## strontium thioindate (Cccm)
DFT-PBE results
electron effective mass: 0.27 electron masses